Calculated properties

[r2SCAN-D4/SMD//B3LYP-D4] aqueous reaction of H₃PO₄ with Si(NH₂)₃–NH₂ (a molecular model of silicon nitride) to cleave the Si–N linkage, 4 additional explicit H₂O, etchant at 1 mol L⁻¹, associative reaction path (remark: this method missed its lab check; ωB97M-V's Si-N barriers are far below those from measured etch rates): Gibbs energy barrier at 25 °C (largest rise from the reactants or any minimum reached first) = 50.5 kJ/mol, log10 of the Eyring rate per bond in s⁻¹ (25 °C, 1 mol/L of etchant) = 3.9
[r²SCAN] ZrN (Fm3̄m), (111)[1̄1̄2] shear loading, all other σij = 0: distance between the Zr-N neighbours that the load stretches most (at 0% shear strain) = 2.293 Å, distance between the Zr-N neighbours that the load stretches most (at 1.4% shear strain) = 2.306 Å, distance between the Zr-N neighbours that the load stretches most (at 3.5% shear strain) = 2.325 Å, distance between the Zr-N neighbours that the load stretches most (at 7% shear strain) = 2.358 Å, distance between the Zr-N neighbours that the load stretches most (at 10.5% shear strain) = 2.395 Å, distance between the Zr-N neighbours that the load stretches most (at 14% shear strain) = 2.434 Å
[r²SCAN] non-crystalline In–Ga–Zn oxide with [In]:[Ga]:[Zn] = 1:2:1, O atom (of a hydroxyl; neighbours Ga at 1.93 Å (which has 4 O), Zn at 1.98 Å (4 O), In at 2.43 Å (6 O); H at 0.985 Å; 0.99 Å from the defect) at an O vacancy holding two H (charge +2; as one H on metal and a hydroxyl; the missing O was bonded to 2 Ga and 1 Zn; nearest metals Ga at 1.6 Å, Zn at 2.7 Å, Ga at 2.8 Å, Ga at 2.8 Å and Ga at 3.1 Å) (remark: not checked against measurements; a learned potential made the glass; without the cell's charged background, about 0.2 eV higher per unit of positive charge; with the core hole its sign may differ): initial-state O 1s binding-energy shift (relative to its element's mean in the defect-free film) = 1.32 eV, initial-state O 1s binding-energy shift (relative to the same atom without the defect) = 2.01 eV
[r2SCAN on HSE06 geometries] sapphire (Al₂O₃), Cl_{O}-Zr_{Al} pair, charge 0, spin 1, about C1 symmetry, nucleus: Zr with 5 O at 2.11 to 2.31 Å and 1 Cl at 2.35 Å, part of the defect and with the most spin (remark: not checked against measurements; the ground state is unsure): quadrupole coupling eQVzz/h of ⁹¹Zr = 52.1 MHz
[HISS] interstitial-type O defect near the boundary of non-crystalline ZrO₂ on non-crystalline Al₂O₃, site in a-ZrO₂ at 5.3 Å from interface no. 1, coordinated by 3 Zr in the +2 state and by 3 Zr in the -2 state (remark: one site in one model; not converged with the cell's size; its depth differs with its charge; the same calculation in HSE06 missed its lab check): transition level above valence band of amorphous ZrO2 (0/-2) = 2.61 eV
[binary-encounter-Bethe (BEB) theory on G0W0 levels//ωB97X-D3(BJ)] gaseous Ni(CO)2(PMe3), name: dicarbonyl(trimethylphosphine)nickel (remark: not checked against measurements): peak total electron-impact ionization cross section = 23.8 Å², electron energy at the peak of the ionization cross section = 85 eV
[HSE06 on r2SCAN geometries] Ga₂O₃ in the amorphous phase, O atom (bonded to 3 Ga; 3.66 Å from the defect) at interstitial H (charge -1; as H on metal; nearest metals Ga at 1.5 Å, Ga at 2.2 Å, Ga at 2.7 Å, Ga at 2.8 Å and Ga at 2.9 Å) (remark: such values missed their lab check; a learned potential made the glass; usually not the lowest form at this charge): quadrupole coupling C_Q of ¹⁷O = 6.15 MHz
[harmonic transition-state theory on optB88-vdW//rev-vdW-DF2] reaction Mo((CH3)3CN)2(N(CH3)2)2* → Mo((CH3)3CN)(N(CH3)2)2* + (CH3)3CN* on Mo(321) precovered with 1.8 (CH3)3CN per nm², 1.67 nm² surface supercell (remark: the same calculation in rev-vdW-DF2 missed its lab check on clean surfaces' barriers; it may split as it lands; may be too fast, as any rise to the separated fragments isn't counted): log10 of the forward rate constant in s⁻¹ (200 °C) = 6.0, log10 of the forward rate constant in s⁻¹ (300 °C) = 7.0, log10 of the forward rate constant in s⁻¹ (400 °C) = 7.7
[r2SCAN on HSE06 geometries] wurtzite GaN (P6₃mc), Pd_{Ga}, charge -1, spin 1, about Cs symmetry, nucleus: N with 3 Ga at 1.87 to 1.91 Å and 1 Pd at 2.15 Å, 2.15 Å from the atom with the most spin, mean of 2 alike: quadrupole coupling eQVzz/h of ¹⁴N = -1.00 MHz, net spin on the atom (in its Voronoi cell) = 0.123 electrons
[PBE0-D3(BJ)/SMD//B3LYP-D4 with 12 explicit outer waters] reaction [Cd(C₂H₇O₇P₂)(H₂O)₄]⁺(aq) ⇌ [Cd(C₂H₆O₇P₂)(H₂O)₄](aq) + H⁺(aq), ligand, in any protonation state: 1-hydroxyethane-1,1-diphosphonate (remark: the same calculation in ωB97M-V/SMD missed its lab check; the method's mean absolute error on like measurements is 2.2 log units): pKa at 25 °C = -3.1
[r2SCAN+rVV10] β-Si₃N₄(0001) with NH₂ and NH coverages of 6.0 and 6.0 nm⁻², gain peak (mostly the N-H stretch of hydrogen-bonded NH bonded to two Si; the lower in wavenumber of 2 such) in the infrared difference spectrum (after less before, reacting groups only, field normal to the surface, 20 cm-1 line width) of the step N-H* + SiHCl3 → N-SiHCl2* + HCl, 1.5 nm² supercell (remark: not checked against measurements; the product may have lower forms): infrared intensity gained (per cell, as that of one line of the same height) = 73 km/mol
[HSE] hafnon (HfSiO₄), Si_{Hf}-V_{Hf} pair, lowest formation energy configuration for each q (remark: the supercell may bias an open shell's anisotropy; not checked against measurements): lowest principal value of the elastic dipole (positive if it expands the crystal) (charge 0) = -0.7 eV, middle principal value of the elastic dipole (positive if it expands the crystal) (charge 0) = 10.0 eV, highest principal value of the elastic dipole (positive if it expands the crystal) (charge 0) = 22.3 eV
[transition-state theory on rev-vdW-DF2//r2SCAN+rVV10] 4H-SiC(0001), with one H on each top Si atom, reaction Si-H* + InMe3 → Si-InMe2* + CH4 (ligand exchange on a hydrogen-ended surface), 0.98 nm² cell (remark: not checked against measurements; on the hexagonally stacked one of this polytype's two terraces): log10 of the rate constant of crossing the barrier in s⁻¹ (from the adsorbed state, 300 °C) = -1.5, log10 of the rate constant of crossing the barrier in s⁻¹ (from the adsorbed state, 400 °C) = 0.5
[BEEF-vdW on rev-vdW-DF2 geometries] bare CoSi2(111), ending in a Si-Co-Si trilayer, ordered monolayer of the amine C12H27N (R-NH2 → RNH2*, R = dodecyl), 4.1 molecules per nm², 2 per cell (remark: not checked against measurements; not every molecule is bonded to the surface): reaction energy per molecule (from the uncoated surface and the gas, negative if favourable) = -1.34 eV
[r2SCAN+rVV10 on rev-vdW-DF2 geometries] clean Al(111) single-crystal surface, ordered monolayer of the carboxylic acid C13H23F3O2 (R-COOH → RCOO* + ½ H2, R = 12,12,12-trifluorododecyl) (remark: this kind of calculation missed its lab check): packing density with the lowest energy per molecule (out of 3.63, 4.15 and 4.84) = 4.84 molecules/nm²
[r2SCAN+rVV10] Al₂SiO₅ glass, one Ne atom, at one cell's bottleneck, in a ring of 3 Al, 3 Si and 6 O atoms, centred 1.69 Å from the nearest atom of the undisturbed glass, closest contact Ne to O 2.36 Å, at the transition state (remark: a learned potential made the glass): Bader charge of Ne = -0.05 e, largest displacement of an atom of the glass = 0.70 Å, strain energy of the glass = 0.45 eV
[HSE06 on r2SCAN geometries] non-crystalline In–Ga–Zn oxide with [In]:[Ga]:[Zn] = 3:2:1, In atom (bonded to 5 O; 3.61 Å from the defect) at an O vacancy holding two H (charge +2; as one H on metal and a hydroxyl; the missing O was bonded to 1 In, 1 Ga and 1 Zn; nearest metals Zn at 1.9 Å, Ga at 1.9 Å, In at 2.3 Å, Ga at 3.3 Å and In at 3.7 Å) (remark: such values missed their lab check, which had only other elements; a learned potential made the glass): quadrupole coupling C_Q of ¹¹⁵In = 186 MHz
[HISS] missing W atom near the interface between an amorphous HfO₂ overlayer and monolayer WSe₂, depth 3.2 Å in the WSe₂ monolayer from interface 2, 6 Se neighbours (remark: one site in one model; the carrier is trapped on other atoms nearby; not converged with the cell's size; the same calculation in HSE06 missed its lab check): transition level above valence band of monolayer WSe2 (-3/-4) = 1.47 eV
[r2SCAN-D4//ωB97X-D3(BJ)] gas-phase dissociative electron attachment e⁻ + SeMe(OtBu) → SeMe + OtBu⁻ (remark: not checked against measurements): thermochemical threshold energy at 0 K = 0.43 eV
[HSE] an N dangling bond (backed by two Si) with Se in place of the N near the interface of Si3N4 on the polar faces of Al0.25Ga0.75N, 1.8 Å into the amorphous Si3N4 from interface 2, the N face, (000-1), of Al0.25Ga0.75N against Si3N4 (remark: one site in one model; this method missed its lab check): isotropic N-14 hyperfine coupling of the atom with the most spin (charge state +1) = 45.3 MHz
[RPBE//rev-vdW-DF2] reaction iPr-amd* → CH3CH(CH3)NCCH3* + CH3CH(CH3)N* on Al-terminated Ni2Al3(10-11), iPr-amd: N,N'-diisopropylacetamidinate (remark: not checked against measurements): reaction energy (each species adsorbed separately) = -0.47 eV
[HSE06-D3(BJ)//r2SCAN+rVV10 with a ωB97M-V cluster correction] SiO₂(0001) (α-quartz, 9.7 geminal SiOH/nm²), etch step (*O)2SiF(OH) + HF(g) + H2O(g) → (*O)2SiF2 + H2O(g) + H2O(g) (HF replacing OH, with H2O as the proton's relay), 1.44 nm² supercell (remark: r2SCAN+rVV10 missed its lab check on barriers): activation barrier (from the adsorbed state) = 0.97 eV, transition-state energy (relative to the separated reactants) = 0.00 eV, reverse barrier (from the adsorbed products) = 0.95 eV, overall barrier (largest rise from any state to a later one, desorption included) = 1.08 eV
[optB88-vdW//rev-vdW-DF2] the reaction (Cp)* → CHCHCHCHCH* on Al/Ru-terminated RuAl(110) (remark: not checked against measurements): reaction energy (each species adsorbed separately) = 0.29 eV
[PBEsol on HSE06 geometries] B4 ZnO, S_{O}-V_{O} pair, net charge +1, electron spin 1/2, roughly Cs local symmetry (remark: this charge is never the stable one): net spin on all the O atoms = 0.38 electrons, net spin on all the S atoms = 0.04 electrons, net spin on all the Zn atoms = 0.57 electrons
[r²SCAN] MgZnO₂ (Pmc2₁) with 3.12% Ce on the Zn site, 6.6×10²⁰ Ce atoms/cm³, ordered alloy phase, periodic dopants in the neutral charge state, undoped r2SCAN lattice vectors, spin-orbit effects omitted (remark: not checked against measurements; its carriers are neither clearly free nor bound): share of the conduction band edge on Ce = 2.4 %, spin splitting of the conduction band edge (minority minus majority) = 0.011 eV
[PBE0-D3(BJ)/SMD//B3LYP-D4] oxidation of the Ge–H bond in GeH₃-H by ClO⁻ in water, microsolvated by 3 additional waters, 1 mol/L etchant, concerted oxidation (remark: this method missed its lab check; B3LYP-D4 and ωB97M-V disagree, so the saddle may be misplaced; only the oxidant's O transfer was searched, and its Cl transfer may be much faster; ωB97M-V's barriers for Ge and SiGe are far above those from measured etch rates): Gibbs energy barrier at 25 °C (largest rise from the reactants or any minimum reached first) = 107.4 kJ/mol, log10 of the Eyring rate per bond in s⁻¹ (25 °C, 1 mol/L of etchant) = -6.0
[r2SCAN with HSE06 band edges] zeta-Nb₂O₅, In_{Nb} (remark: the host's gap is unsure; the carriers probably lie mostly on the host's atoms): transition level above valence band (0/-2) = 1.32 eV, transition level below conduction band (0/-2) = 2.74 eV
[r2SCAN on r2SCAN+rVV10 geometries] ZrSiO₄ glass, one triplet O2 molecule, at one cell's bottleneck, in a ring of 2 Zr, 4 Si and 6 O atoms, centred 1.7 Å from the nearest atom of the undisturbed glass, closest contact O to O 2.41 Å (remark: not checked against measurements; a learned potential made the glass; the search can miss sites where the gas takes an electron or reacts): barrier to permeation (highest point of the easiest path through the glass, relative to the free gas) = 2.31 eV, barrier to diffusion (highest point of the easiest path through the glass, relative to the lowest site) = 2.34 eV
[HSE] zincblende InP (F4̄3m), B_{In}-Hᵢ pair, charge 0, spin 1/2, about C3v symmetry, nucleus: P with 4 In at 2.55 to 2.56 Å, 4.02 Å from the atom with the most spin, mean of 3 alike (remark: this charge is never the stable one; the isotropic part lacks core polarization): isotropic ³¹P hyperfine coupling a = 36.3 MHz, axial ³¹P hyperfine coupling b (A∥ = a + 2b) = 8.11 MHz
[RPBE on rescaled rev-vdW-DF2 geometries] Nb in place of one Mo atom 2.4 Å below the Si-terminated hexagonal MoSi2(10-11) surface (remark: the same calculation in rev-vdW-DF2 missed its lab check on pure metals): substitution energy (Nb taken from solid Nb, Mo returned to solid Mo) = 0.05 eV, segregation energy (from the like site 4.6 Å deep, negative if this site is favored) = 0.20 eV
[GGA-PBEsol] Al₂Sc (Fd3̄m), random distribution of aluminum vacancies, 5.9 defects per 100 lattice sites, i.e. 9% of the Al sublattice: root-mean-square displacement of the atoms from their lattice sites = 0.10 Å, largest principal strain against the perfect crystal at equal volume (in any cell, uncertain by up to 2 points) = 1.1 %
[rev-vdW-DF2//r2SCAN+rVV10] HfF₄ (100) surface, ligand transfer F* + In(CH3)3 → CH3* + InF(CH3)2, which hands CH3 to a top Hf atom (originally bonded to 6 F), surface unit cell of 1.52 nm² (remark: r2SCAN+rVV10 missed its lab check on barriers): activation barrier (from the adsorbed state) = 0.06 eV, transition-state energy (relative to the separated reactants) = -0.71 eV, reverse barrier (from the adsorbed products) = 0.09 eV